According to r2SCAN+rVV10, tetragonal CsMgInBi2 (space group I-4m2) has an energy of formation of -0.5 eV per atom.
According to G0W0 with the Bethe-Salpeter equation (from r2SCAN), rhombohedral YOBr (space group R-3m) (remark: estimated for the indirect exciton, with the direct one at 5.74 eV) has a calculated optical gap by G0W0 and the Bethe-Salpeter equation of 5.48 eV.